First-principles data

At the r2SCAN+U level, FeVMoO7 (P-1) shows an electron density-of-states effective mass of 9.9 m₀, an effective density of states in the conduction band at 300 K of 7.8e+20 cm⁻³, a separation between the lowest conduction band and the next one of the same spin of 0.00 eV, a hole eff. mass of 13 m₀, a valence band DOS mass of 13 m₀ and a hole effective density of states (Nv) at 300 K of 1.1e+21 cm⁻³.